DFT-PBEsol gives Sr3PbSe4 (P4/mmm) (+1% biaxial strain in the (001) plane, other dimensions held) an E_strained − E_unstrained of 2.266 meV/atom and an average of the two in-plane principal stresses (tension taken as positive) of 1.198 GPa.

PET-OMat-S (machine-learned potential) gives CrNb2CN2 (No. 71) an atomic volume of 11 Å3/atom.

DFT (r2SCAN) gives Cr2MoFe intermetallic (No. 225) (remark: not the ground state; doubtful) a lowest Γ-point phonon frequency excluding acoustic modes (imaginary reported as negative) of 230.9 1/cm.

vdW-DF2 predicts that MgZnSi2P4 (Cm) (remark: doubtful) has a harmonic average of the effective mass of holes over crystal directions of 0.294 m₀.